First-principles data

Compound; Space group; System; Functional; Result; experiment
tetragonal Al2CuRh; P4mm; +2% biaxial strain parallel to (001); DFT (PBE); "DOS near EF (about ±0.2 eV) 0.460 states/eV per atom; average Fermi velocity 4.833 10⁵ m/s; strain energy per atom 6.439 meV/atom"; -
Au3Ag3Sb2; P-6m2; -; DFT (PBEsol); DOS near EF (about ±0.2 eV) 0.286 states/eV per atom; -
orthorhombic NiSi; Pmmn; ε_[010] = +2.4%, uniaxial; DFT (r2SCAN); "DOS near EF (about ±0.2 eV) 0.249 states/eV per atom; average Fermi velocity 5.900 10⁵ m/s; strain energy per atom 0.553 meV/atom; uniaxial stress (tension positive) 1.192 GPa"; -
cubic Mn; Im-3m; -; rev-vdW-DF2; "DOS near EF (about ±0.2 eV) 2.050 states/eV per atom; average Fermi velocity 2.785 10⁵ m/s; spin polarisation near the Fermi level 40.97 %; G_Hill 47.98 GPa; Hill-averaged Young's modulus 134.8 GPa; C11 245.2 GPa"; Mn (I-43m): shear modulus 76.52 GPa (298 K), Young's modulus 200 GPa (293 K)